Relaxed structures from a DFT study of Al on Hf's site near the interface of amorphous HfO2 on amorphous Al2O3

They can include metastable forms and reference structures, such as a clean host or a free molecule. Learned potentials proposed many of the starting structures, and made any amorphous part.

A periodic cell (Al52Hf40O158), relaxed in r2SCAN:
250
Lattice="11 0 0 0 11 0 0 0 23.3476" pbc="T T T"
Al 3.278 7.385 0.015
Al 1.326 1.811 0.101
O 2.836 3.044 0.121
O 0.545 4.865 0.148
Hf 0.086 7.009 0.063
O 6.849 2.647 0.26
Hf 4.774 2.423 0.431
Hf 1.405 9.892 0.487
O 2.625 0.536 0.594
O 9.978 2.888 0.637
O 3.563 5.7 0.65
O 7.123 6.975 0.67
Hf 8.448 1.666 0.882
Hf 4.582 10.142 0.967
O 1.783 7.9 1.17
Hf 7.992 8.781 1.167
O 4.465 7.973 1.334
O 9.854 7.985 1.383
O 8.672 10.813 1.581
O 1.131 2.137 1.905
O 5.256 3.962 1.895
Hf 5.272 6.034 1.881
O 6.329 9.822 1.852
O 4.674 1.258 2.08
Hf 10.949 3.879 2.226
O 9.649 5.408 2.199
O 0.751 10.062 2.423
O 3.342 10.064 2.543
Hf 2.49 0.958 2.846
O 7.351 1.805 2.771
O 1.555 4.687 3.016
Hf 2.847 8.136 3.073
Hf 10.608 8.573 3.202
O 8.391 9.025 3.256
O 6.788 6.378 3.368
O 3.912 6.453 3.374
Hf 7.399 10.882 3.419
Hf 5.439 2.726 3.627
O 1.108 7.369 3.671
O 9.658 3.358 3.76
Hf 8.697 5.242 3.937
O 3.608 1.978 4.181
O 9.489 7.098 4.319
O 7.109 3.941 4.439
O 1.397 0.904 4.536
O 4.52 4.319 4.518
O 8.988 0.448 4.599
Hf 2.597 5.203 4.583
Hf 7.416 7.93 4.746
O 6.339 9.753 4.779
O 3.154 8.721 4.935
O 6.416 1.529 5.14
Hf 8.386 2.384 5.096
O 10.779 9.223 5.123
Hf 10.858 0.17 5.545
O 1.895 3.555 5.527
Hf 5.662 5.525 5.693
O 5.646 7.544 5.729
O 7.696 6.071 5.775
O 9.963 5.06 5.928
O 1.293 6.076 6.031
Hf 4.622 9.311 6.036
O 4.17 0.288 6.08
Hf 2.675 1.699 6.148
Hf 10.591 7.281 6.096
O 10.311 2.101 6.225
O 8.504 8.574 6.274
O 3.779 5.856 6.486
O 1.446 0.08 6.918
O 8.09 3.187 6.924
O 4.375 2.874 6.975
Hf 0.599 4.15 6.961
Hf 5.656 1.257 7.174
O 7.739 0.856 7.417
O 0.97 8.247 7.358
O 9.906 10.646 7.445
Hf 8.412 5.109 7.497
O 6.275 5.049 7.573
Hf 7.924 9.867 7.575
Hf 2.558 6.957 7.715
O 5.88 10.15 7.689
O 1.61 2.516 7.817
O 9.667 6.858 7.835
O 3.721 8.694 7.851
Hf 9.414 1.812 8.093
O 10.056 3.848 8.377
O 1.463 5.335 8.39
Hf 0.648 9.964 8.406
O 3.837 0.827 8.642
Hf 4.874 4.042 8.649
O 6.002 2.353 8.912
O 4.083 5.915 9.273
O 8.393 9.218 9.345
O 0.003 0.864 9.376
Hf 4.268 9.957 9.423
O 8.372 5.49 9.527
Hf 2.178 1.688 9.617
O 3.176 3.53 9.699
Hf 9.452 7.327 9.846
O 2.123 10.363 9.769
O 2.218 7.318 9.928
O 10.989 8.691 9.93
O 8.841 2.198 9.977
O 5.774 8.46 9.987
Hf 2.134 5.231 10.295
O 5.851 10.948 10.4
O 0.781 3.726 10.519
Hf 9.584 4.048 10.506
O 5.607 3.989 10.753
Hf 4.512 7.145 10.848
Hf 5.569 1.888 10.86
O 10.564 6.026 10.97
Hf 7.238 9.583 11.037
O 3.69 1.476 11.238
O 3.638 8.966 11.225
Hf 10.18 0.829 11.303
Hf 1.522 8.894 11.386
O 8.387 7.847 11.463
O 1.266 1.42 11.595
O 8.234 0.259 11.724
O 8.243 4.416 11.999
Al 6.513 4.76 12.005
O 3.2 5.929 11.979
O 6.134 6.497 11.967
O 10.152 2.691 12.099
O 10.953 10.091 12.097
Al 0.863 3.151 12.212
Al 2.717 1.177 12.73
O 6.439 2.036 12.664
Al 10.746 6.248 12.75
O 1.104 7.429 12.815
Al 7.481 7.308 12.935
O 6.839 9.077 12.957
O 0.65 4.752 13.05
O 2.105 10.396 13.172
Al 8.091 1.292 13.3
O 2.233 2.881 13.344
O 9.064 6.302 13.517
O 9.806 0.699 13.642
Al 2.741 6.552 13.617
O 4.197 0.606 13.662
O 6.58 4.601 13.783
Al 8.359 4.501 13.927
Al 0.317 10.624 13.867
O 3.515 8.152 13.956
Al 5.599 1.493 14.168
Al 3.548 9.961 14.244
O 8.598 2.764 14.255
O 4.354 5.849 14.443
O 7.004 0.432 14.483
Al 6.832 9.672 14.64
Al 1.516 4.01 14.671
O 6.757 7.278 14.672
O 0.855 1.14 14.858
Al 10.193 2.062 14.88
O 1.918 5.769 15.041
Al 4.893 7.513 14.976
Al 5.397 4.607 15.069
O 5.165 9.453 15.229
O 10.812 9.591 15.213
O 5.241 2.814 15.276
O 10.805 3.748 15.268
O 8.24 9.143 15.575
O 8.407 5.141 15.739
Al 8.227 7.247 15.804
O 2.968 10.664 15.773
O 2.361 3.095 15.986
Al 2.158 1.245 16.06
O 9.997 7.013 16.116
O 9.636 1.148 16.289
Al 10.177 5.086 16.382
Al 9.347 10.353 16.356
Al 0.038 8.394 16.498
O 4.358 7.387 16.649
O 5.897 4.93 16.78
Al 2.13 6.154 16.784
Al 5.508 2.321 17.016
Al 4.293 10.212 16.974
O 5.225 0.666 17.064
O 1.581 7.826 17.159
O 7.244 2.729 17.288
Al 7.624 4.519 17.27
O 0.636 5.361 17.31
O 7.381 7.18 17.372
Al 8.537 1.577 17.567
O 8.036 10.889 17.609
Al 5.674 7.659 17.724
O 10.417 9.682 17.659
O 2.482 1.456 17.773
Al 2.635 3.302 17.773
O 9.495 4.164 17.842
O 3.153 5.18 17.805
O 5.549 9.361 18.032
O 4.46 3.166 18.114
O 2.919 9.983 18.24
Al 4.857 4.967 18.309
Al 2.049 8.561 18.709
Al 6.958 10.131 18.717
O 1.23 3.453 18.954
Al 0.11 4.868 18.969
O 7.518 4.956 19.036
O 9.193 1.877 19.148
O 5.617 6.676 19.137
O 9.6 6.674 19.116
Al 7.852 6.822 19.136
Al 2.779 0.475 19.276
Al 10.776 10.286 19.325
O 7.688 8.722 19.526
Al 8.749 3.674 19.557
O 0.977 0.536 19.735
O 0.576 8.762 19.748
O 1.044 6.143 19.871
O 3.084 7.852 19.906
O 6.797 0.285 20.128
O 4.785 4.703 20.063
O 2.915 2.034 20.322
Al 1.127 2.278 20.269
Al 10.718 7.253 20.276
O 10.191 4.175 20.467
O 3.905 10.616 20.493
O 9.555 10.617 20.525
Al 8.381 1.107 20.6
O 7.72 2.803 20.748
Al 3.889 3.4 20.802
Al 2.557 6.324 20.778
Al 5.553 6.077 20.903
O 7.274 6.909 21.128
Al 4.017 8.849 21.119
Al 7.348 8.7 21.24
Al 5.417 0.117 21.263
O 2.736 4.634 21.403
O 5.734 9.308 21.563
O 5.176 2.687 21.744
O 9.969 6.82 21.85
O 4.309 7.063 21.754
O 0.617 2.627 21.94
Al 6.887 3.511 22.073
Al 10.292 3.888 22.331
O 6.149 5.097 22.325
O 1.85 6.814 22.339
Al 9.855 10.433 22.308
O 8.654 0.891 22.379
O 8.597 4.523 22.559
Al 7.698 5.997 22.633
O 0.069 9.023 22.624
O 8.364 9.254 22.575
O 3.254 9.197 22.796
O 5.255 0.492 22.974
Al 2.356 4.725 23.129
O 0.184 0.387 23.163

A periodic cell (Al105Hf79O316, charge +1), relaxed in HSE06:
500
Lattice="11 11 0 -11 11 0 0 0 23.3476" pbc="T T T"
Al 1.567 12.885 0.026
Al 3.262 18.274 0.034
O 0.735 4.578 0.146
Hf 0.004 6.625 0.188
O 0.783 15.556 0.165
Hf -0.04 17.588 0.317
Hf 1.468 9.674 0.428
Hf -6.281 13.239 0.393
O -1.267 3.075 0.532
Hf -9.688 9.746 0.475
O 2.425 11.42 0.465
Hf 4.797 13.327 0.513
O -1.287 14.045 0.539
O 3.636 5.425 0.596
O -3.972 7.242 0.632
O -8.467 11.351 0.57
O 3.704 16.604 0.578
Hf 4.935 9.66 0.712
Hf -2.753 12.737 0.744
Hf 8.267 12.819 0.79
O 4.779 7.605 1.015
Hf -6.462 10.033 1.026
O 1.81 7.674 1.116
Hf -2.972 8.915 1.106
O 1.628 18.74 1.143
O -1.009 8.207 1.197
Al 8.403 9.336 1.228
O -1.144 19.176 1.191
O -3.639 16.734 1.343
O -6.629 7.911 1.378
O -2.38 10.922 1.489
O -3.548 5.005 1.607
O 6.65 9.669 1.635
O 8.803 11.045 1.584
O 1.078 2.062 1.734
O 1.137 13.06 1.772
O -5.823 14.719 1.84
Hf -5.639 5.902 1.876
O -4.682 9.841 1.869
O -0.855 16.627 1.938
O -0.863 5.664 2.026
Hf 5.156 5.774 1.992
O -6.493 12.152 2.038
O 5.1 14.851 1.959
O 4.459 12.327 2.139
Hf 0.07 3.855 2.158
O 3.554 9.881 2.154
Hf 0.102 14.813 2.205
O 0.726 21.012 2.378
O 1.047 9.842 2.458
O -7.727 9.983 2.581
O -3.855 12.788 2.567
O 7.081 12.753 2.566
Hf 2.504 11.767 2.764
Hf -8.583 11.887 2.797
O 1.627 4.521 3.068
Hf 2.713 8.225 3.088
O 1.607 15.549 3.104
Hf 2.86 19.029 3.104
Hf -0.392 19.47 3.144
Hf -0.434 8.422 3.175
O -2.574 9.06 3.203
O 8.505 9.114 3.174
Hf -2.609 16.4 3.168
Hf -2.563 5.296 3.316
O 3.742 6.535 3.297
Hf -3.581 10.941 3.402
Hf 7.467 10.935 3.385
O 3.891 17.332 3.356
O -1.44 3.521 3.545
O -4.393 6.51 3.509
O -1.458 14.618 3.51
O -4.467 17.466 3.549
Hf -5.62 13.697 3.619
Hf 5.337 13.678 3.673
O 1.114 18.3 3.707
O 1.089 7.296 3.762
O -7.449 12.966 4.138
O -1.639 17.963 4.117
O -1.595 7.004 4.206
O 3.527 12.873 4.21
O -3.875 15.024 4.204
O -3.886 3.995 4.343
O 1.335 11.874 4.428
O -6.435 15.439 4.375
O 8.994 11.613 4.525
O -1.976 11.652 4.451
O -9.658 11.921 4.49
Hf 2.583 5.262 4.601
O 6.333 9.8 4.638
O 4.54 15.269 4.633
Hf 7.444 7.989 4.693
Hf 2.653 16.173 4.665
Hf -3.541 7.96 4.774
O 3.176 8.982 4.821
O -4.596 9.808 4.79
O -7.756 8.629 4.929
O -0.285 9.243 4.996
Hf -2.565 13.6 5.006
O -0.26 20.196 5.016
O -4.494 12.617 5.087
Hf 8.427 13.562 5.075
O 6.499 12.606 5.156
Hf -0.178 11.185 5.479
Hf 10.819 11.15 5.505
O 1.959 3.592 5.588
O 1.916 14.539 5.595
Hf -5.287 16.64 5.639
Hf -5.273 5.584 5.681
O -3.259 6.086 5.793
O 5.713 7.659 5.804
O -3.284 17.135 5.798
O -5.253 7.62 5.872
Hf -6.344 9.329 6.047
Hf 4.653 9.371 6.016
O -0.943 5.116 6.136
O 1.316 6.101 6.066
Hf -0.481 7.22 6.094
O -6.792 11.321 6.06
O 4.226 11.342 6.133
Hf -8.335 12.696 6.116
Hf 2.663 12.673 6.142
O -0.938 16.148 6.148
O 1.341 17.086 6.055
Hf -0.456 18.216 6.076
O -0.675 2.123 6.198
O 8.53 8.664 6.189
O -0.684 13.154 6.174
O -2.419 8.613 6.27
O 3.795 5.971 6.402
O 3.817 16.914 6.475
O -9.559 11.055 6.848
O 1.425 11.071 6.848
O -2.876 3.199 6.934
O -2.89 14.235 6.863
Hf 0.644 4.161 7.013
O -6.6 13.879 6.958
O 4.37 13.857 7.036
Hf 0.633 15.157 7.026
Hf -5.322 12.28 7.172
Hf 5.702 12.294 7.205
O 0.924 8.248 7.315
O 0.926 19.227 7.319
O 9.93 10.645 7.408
O -1.095 10.681 7.402
Hf -2.563 5.137 7.506
O 7.766 11.846 7.53
O -3.263 11.867 7.476
O -4.739 16.048 7.52
Hf -2.582 16.169 7.476
O -4.717 5.029 7.551
Hf -3.062 9.878 7.591
Hf 7.951 9.862 7.597
Hf 2.54 6.988 7.686
O -5.11 10.163 7.693
O 5.911 10.155 7.662
Hf 2.554 17.978 7.684
O 1.626 2.463 7.828
O -7.299 8.729 7.841
O 3.697 8.734 7.806
O -1.418 17.997 7.847
O -1.383 6.934 7.877
O 1.607 13.469 7.86
Hf -1.54 1.822 8.098
Hf -1.571 12.839 8.069
O -0.911 3.831 8.433
O 1.517 5.348 8.408
Hf 0.638 9.976 8.37
O -0.936 14.835 8.42
O 1.498 16.359 8.416
Hf 0.665 20.959 8.373
Hf -6.087 15.05 8.643
O -7.129 11.822 8.652
O 3.874 11.822 8.707
Hf 4.899 15.05 8.666
O -4.99 13.361 8.926
O 6.023 13.372 8.957
O 4.131 5.907 9.301
O 4.119 16.913 9.314
O 0.016 0.832 9.374
O -2.606 9.259 9.377
O 8.396 9.253 9.389
Hf 4.272 9.947 9.419
Hf -6.717 9.958 9.427
O -0.006 11.838 9.373
O -2.61 16.513 9.529
O -2.61 5.495 9.552
Hf -8.784 12.675 9.617
Hf 2.208 12.679 9.637
O 3.205 3.523 9.679
O 2.12 10.353 9.747
O 3.192 14.527 9.71
O -8.862 10.361 9.754
Hf -1.56 7.343 9.878
O 2.256 7.318 9.927
O 0.005 8.69 9.912
O 2.247 18.326 9.94
Hf -1.565 18.353 9.869
O 0.008 19.697 9.92
O -2.099 2.186 10.003
O -5.221 8.473 10.015
O 5.777 8.468 10.003
O -2.132 13.196 9.979
Hf 2.207 5.229 10.293
Hf 2.19 16.239 10.302
O 5.838 10.946 10.434
O -5.148 10.954 10.43
Hf -1.403 4.065 10.531
Hf -1.418 15.071 10.516
O 0.81 3.793 10.572
O 0.786 14.801 10.572
O -5.372 14.987 10.782
O 5.603 14.985 10.803
Hf -6.477 7.16 10.877
Hf 4.525 7.157 10.867
Hf -5.405 12.896 10.879
Hf 5.564 12.891 10.892
O -0.473 6.05 11.021
O -0.486 17.058 11.022
Hf -3.76 9.599 11.073
Hf 7.235 9.605 11.071
O -7.365 8.979 11.245
O 3.631 8.973 11.235
Hf -0.81 0.856 11.306
Hf -0.821 11.856 11.294
O -7.29 12.503 11.251
O 3.687 12.499 11.283
Hf 1.517 8.898 11.36
Hf 1.522 19.896 11.366
O -2.626 7.873 11.5
O -2.633 18.87 11.498
O 1.283 1.447 11.589
O 1.26 12.449 11.603
O -2.766 11.277 11.761
O 8.24 11.271 11.759
O -2.765 4.416 12.037
Al -4.49 4.76 12.046
O 3.215 5.948 12.013
O -4.863 6.499 12.011
O 6.127 6.493 12.015
O -2.763 15.443 12.042
O 3.205 16.954 12.012
O -0.829 2.709 12.121
O -0.032 10.112 12.093
O -0.855 13.713 12.105
Al -4.493 15.757 12.053
O -0.021 21.114 12.107
Al 0.873 3.17 12.238
Al 0.849 14.18 12.238
Al -8.266 12.195 12.73
O 6.434 13.035 12.707
O -4.547 13.064 12.704
Al -0.254 6.26 12.781
O 1.114 7.438 12.832
Al 2.709 12.196 12.754
Al -0.265 17.268 12.78
O 1.106 18.441 12.838
Al -3.52 7.314 12.973
O -4.174 9.077 13
O 6.812 9.078 12.995
Al -3.534 18.319 12.963
O 0.645 4.764 13.114
O 0.62 15.768 13.12
O 2.107 10.426 13.21
O -8.887 10.453 13.223
Al -2.896 12.309 13.326
Al 8.089 12.296 13.326
O 2.22 2.875 13.387
O 2.208 13.894 13.378
O -1.942 6.307 13.558
Al 2.732 6.584 13.637
O -1.951 17.329 13.585
Al 2.727 17.586 13.634
O -6.763 11.625 13.651
O 4.203 11.623 13.692
O -1.181 11.724 13.66
O 9.807 11.715 13.668
O -4.432 4.585 13.83
O -4.43 15.583 13.845
Al -2.647 4.507 13.948
Al 0.318 10.64 13.862
Al 0.319 21.652 13.876
O -7.482 8.179 14.006
O 3.532 8.168 14.017
Al -2.643 15.514 13.95
Al -5.384 12.522 14.198
Al 5.601 12.507 14.212
O -2.404 2.773 14.286
Al -7.44 10.002 14.263
Al 3.545 9.986 14.274
O -2.384 13.785 14.292
O 4.36 5.849 14.516
O -3.992 11.444 14.522
O 7 11.435 14.526
O 4.359 16.852 14.481
Al 1.495 4.049 14.688
O -4.268 7.277 14.73
O 6.742 7.278 14.721
Al -4.182 9.677 14.669
Al 6.817 9.674 14.666
Al 1.512 15.041 14.692
O 0.816 1.161 14.927
Al -0.828 2.067 14.925
O 0.852 12.148 14.899
Al -0.793 13.074 14.906
Al -6.124 7.512 15.02
Al 4.888 7.512 15.041
O 1.935 5.797 15.076
Al -5.612 15.596 15.13
Al 5.38 15.596 15.108
O 1.946 16.789 15.076
O -0.209 9.585 15.184
O -0.19 20.594 15.206
O -0.2 3.755 15.328
O -5.84 9.473 15.298
O 5.171 9.466 15.318
O -0.178 14.756 15.339
O -5.772 13.793 15.384
O 5.214 13.802 15.36
O -2.791 9.126 15.612
O 8.226 9.135 15.592
O -2.609 5.149 15.78
O 3.021 10.72 15.801
O -7.95 10.787 15.777
O -2.587 16.158 15.802
Al -2.775 18.245 15.817
Al -2.816 7.245 15.875
O 2.38 3.17 16.004
Al -8.838 12.313 16.047
O 2.389 14.128 16.002
Al 2.179 12.274 16.056
O -1.041 7.021 16.184
O -1.008 18.019 16.18
Al -1.68 10.352 16.331
O 9.547 12.132 16.312
O -1.389 12.151 16.296
Al -0.804 5.115 16.413
Al 9.318 10.339 16.353
Al -0.765 16.124 16.418
Al 0.04 8.396 16.471
Al 0.057 19.401 16.477
O -6.702 7.308 16.685
O 4.363 7.343 16.724
Al 2.196 6.18 16.817
Al 2.269 17.19 16.807
O 5.838 15.805 16.874
O -5.13 15.859 16.889
Al -6.662 10.279 16.988
Al 4.361 10.27 16.995
O 1.609 7.861 17.124
Al -5.521 13.373 17.149
Al 5.485 13.396 17.128
O 1.612 18.852 17.14
O 5.251 11.732 17.206
Al -3.372 4.56 17.311
O 0.674 5.419 17.331
O -5.73 11.708 17.297
Al -3.357 15.558 17.32
O 0.719 16.409 17.34
O -3.765 13.781 17.39
O 7.234 13.759 17.385
O -3.624 18.21 17.427
O -3.674 7.108 17.465
O -0.627 9.657 17.606
O -2.993 10.897 17.598
Al 8.465 12.535 17.611
Al -2.503 12.57 17.555
O -0.64 20.638 17.63
O 8.035 10.833 17.732
Al 2.51 3.354 17.794
Al -5.398 7.59 17.81
Al 5.648 7.646 17.825
O -8.575 12.513 17.756
O 2.485 12.483 17.768
Al 2.566 14.319 17.783
O -1.469 4.263 17.896
O 3.186 5.191 17.926
O -1.419 15.261 17.91
O 3.189 16.123 17.895
O -5.48 9.31 18.025
O 5.568 9.352 18.098
O -8.055 10.043 18.188
O 2.985 10.014 18.221
Al 4.909 4.976 18.442
O -6.634 14.148 18.368
O 4.4 14.125 18.427
Al 4.905 15.94 18.454
Al 2.115 19.625 18.647
Al 2.127 8.592 18.654
Al -4.102 10.163 18.704
O 1.126 3.511 18.947
Al 6.953 10.094 18.866
O -3.428 5.032 19.045
Al 0.078 5.003 19.009
O 1.209 14.442 18.971
Al 0.18 15.895 18.988
O -1.824 12.945 19.111
O -3.36 16.072 19.075
Al -3.04 17.891 19.111
O -1.857 1.938 19.163
O -5.696 6.551 19.174
O 5.549 6.59 19.223
Al -3.021 6.865 19.23
Al -0.266 10.304 19.219
Al -8.332 11.478 19.246
O -1.279 6.717 19.325
Al 2.725 11.455 19.262
O -1.342 17.751 19.306
Al -0.316 21.32 19.252
O -3.339 8.757 19.488
Al -2.218 3.744 19.566
O 0.681 8.887 19.641
O -10.159 11.573 19.609
O 0.894 11.552 19.612
Al -2.156 14.732 19.556
O 0.648 19.885 19.624
O 7.552 8.614 19.743
O 1.115 6.197 19.889
O 3.109 7.864 19.891
O 1.092 17.16 19.911
O 3.023 18.907 19.937
O -4.265 11.359 20.083
Al 0.993 2.282 20.201
O 6.749 11.287 20.222
Al 1.033 13.226 20.245
O -5.684 15.411 20.192
Al -0.079 18.416 20.2
Al -0.068 7.437 20.33
O -1.552 10.639 20.34
O 2.785 12.936 20.337
O -8.261 12.974 20.261
O 5.324 15.42 20.284
O 9.435 10.625 20.443
Al -7.053 14.201 20.372
Al 3.953 14.218 20.434
O -0.807 4.222 20.527
O -7.235 10.628 20.518
O 3.892 10.591 20.524
Al -2.677 12.164 20.505
O -0.714 15.118 20.528
Al 8.319 12.18 20.599
Al 2.656 6.281 20.745
O -3.157 13.934 20.797
O 7.808 13.943 20.838
Al 2.645 17.332 20.777
Al 5.701 6.013 21.031
Al -5.323 6.073 20.995
O -3.742 6.898 20.986
O 2.97 4.522 21.119
Al 4.017 8.834 21.111
Al -7.043 8.884 21.131
Al -3.776 8.636 21.187
Al -5.708 11.241 21.218
O 2.958 15.576 21.152
Al 5.286 11.363 21.317
O -5.347 9.335 21.445
O -5.954 13.189 21.372
O 5.075 13.239 21.438
Al 7.293 8.687 21.51
Al -4.605 14.335 21.584
Al 6.399 14.473 21.64
O -3.761 17.936 21.649
O 4.3 6.893 21.673
O -6.711 6.993 21.72
O 5.654 9.282 21.814
O 0.526 2.526 21.897
O -0.512 18.769 21.921
O -0.267 7.831 22.003
O 0.563 13.406 21.98
Al -1.445 10.422 22.081
Al 9.713 10.514 22.217
O -0.009 20.072 22.226
Al -0.638 3.913 22.349
O -2.376 11.926 22.265
O 8.627 11.958 22.343
O -4.659 5.072 22.424
O 1.919 6.394 22.38
Al -0.585 14.854 22.372
O -4.689 15.896 22.353
O 1.869 17.494 22.408
O -2.725 9.263 22.454
O 3.181 8.951 22.727
O 8.352 9.362 22.739
O -1.546 16.45 22.668
O -1.616 5.483 22.761
O -7.844 9.056 22.803
O 0.061 10.566 22.846
Al 2.466 4.578 22.885
Al 2.532 15.71 22.929
O 0.171 0.218 23.033
O -5.794 11.343 23.001
Al -3.265 16.745 22.959
O 5.221 11.411 23.094
O -4.32 13.593 23.242
O -8.135 13.848 23.224
Al 1.349 1.679 23.313
Al -3.269 5.714 23.339
Al 3.313 7.115 23.332
O 6.699 13.709 23.288
O 2.976 13.998 23.277
